Task: estimate the DFT (r2SCAN) result for Ir2Mg2Nb (Cmmm).
Answer: mean Bader charge (Mg) 1.30 e, mean Bader charge (Nb) 1.45 e and mean Bader charge (Ir) -2.02 e

Q: What does DFT (r2SCAN) give for 121Sb Mössbauer spectroscopy of NiPd3Sb2 (Ibam)?
A: The isomer shift against InSb (Sb) is 0.91 mm/s, the quadrupole coupling (Sb) is 3.66 mm/s, the field gradient Vzz (Sb) is -8.35 ×10²¹ V/m² and the field gradient's asymmetry (Sb) is 0.08.

Q: What does DFT (r2SCAN) give for manganese ditelluride (MnTe2) (Pnnm)?
A: The resistivity times mean free path along worst axis is 204 ×10⁻¹⁶ Ω m².

Task: estimate the hybrid DFT (HSE06) result for CaF9Fr3Mn2 (P-3m1).
Answer: calculated least direct gap 5.95 eV and calculated band gap with spin-orbit coupling 5.95 eV